Computed values

Within N12-SX, a sheet of AlB3N2P2 (remark: doubtful) is found to have a conduction band minimum below the vacuum level of 3.2 eV.
Within PBEsol, tetragonal GdCo2Ge2 (space group I4/mmm, No. 139) is found to have a formation energy from the elements of -0.7 eV per atom.